DFT results

Calculations on trigonal ScAl5N5 [P3m1, no. 156] with r2SCAN yield a width of the hyperbolic range of photon energy of 0.00 eV, a chroma C* of 21, a lightness L* of 59, a redness a* of 11, a yellowness b* of 18 and a least plasma energy over polarisations of 0.00 eV.
Calculations on MnPtAl [P63/mmc] with r2SCAN yield a width of the hyperbolic range of photon energy of 0.00 eV, a chroma C* of 6, a lightness L* of 79, a redness a* of 0.00, a yellowness b* of 6 and a least plasma energy over polarisations of 6.29 eV.